Within MS1, Sr<sub>4</sub>N<sub>2</sub>HBr (space group R-3m) is found to have a heat of formation of -1.02 eV atom⁻¹.
zinc-blende BP (space group F-43m) (-3% biaxial strain in the (110) plane) was studied in r²SCAN, where its strain energy E<sub>s</sub> equals 31.66 meV atom⁻¹ and its average in-plane normal stress (+ tensile, − compressive) equals -15.05 GPa.
FrRb<sub>2</sub>TaO<sub>4</sub> (space group I-42m) (at the lattice parameters of FrK<sub>2</sub>TaO<sub>4</sub>) was studied in HSE06 (remark: without LO-TO splitting), where its highest Γ-point phonon frequency equals 865 cm-1.
Within r²SCAN, V<sub>5</sub>Ag (space group Cmmm) is found to have a mean atomic volume of 13.9 Å3/atom.
Li<sub>2</sub>BeGeSe<sub>4</sub> (space group I-4) was studied in GGA-PBEsol, where its hole conductivity effective mass (directional harmonic mean) equals 0.444 mₑ, its G<sub>H</sub> equals 18.62 GPa, its modulus of elasticity (Hill average) equals 48.60 GPa, its C<sub>11</sub> equals 62.41 GPa and its C<sub>12</sub> equals 25.22 GPa.
Within r²SCAN, CuCNTe (space group P6<sub>3</sub>mc) is found to have a computed minimum direct band gap of 1.551 eV.
Within LDA (VWN), antiperovskite Mn<sub>3</sub>HgN (remark: not the ground state) is found to have a net magnetic moment μ of 1.84 Bohr magnetons per atom.
PtPbS2Se (space group C2/m) (on the lattice of PtGeS2Se) was studied in r2SCAN+rVV10 (remark: doubtful: a control may not isolate what it is meant to, or may not be quite as described), where its lowest optical phonon frequency at Γ (imaginary shown as negative) equals 18.02 cm-1.
Ti<sub>2</sub>AgCu (space group P4mm) was studied in EAM (force field) (remark: doubtful: it relaxed to a cell whose proportions differ from the given one's by over 8%), where its mean atomic volume equals 16.4 Å3/atom.
Within SCAN, MgAl<sub>2</sub>O<sub>4</sub> (space group Imma) (remark: doubtful: it includes the strain energy of another functional's geometry) is found to have a heat of formation of -3.33 eV atom⁻¹. Measurements on MgAl2O4 (spinel, Fd-3m) find a formation enthalpy of -2300.3 kJ/mol (298 K, internally consistent dataset, optimised value).
Rb<sub>3</sub>K<sub>3</sub>Te<sub>2</sub>SSe<sub>3</sub> (space group R3) was studied in r2SCAN+D3(BJ)-ATM (remark: doubtful), where its low-frequency dielectric constant equals 5.9.
Lu<sub>2</sub>S<sub>2</sub>O<sub>6</sub>ClF (space group Pm) was studied in GGA-PBEsol (remark: doubtful), where its hole conductivity effective mass (directional harmonic mean) equals 3.675 mₑ.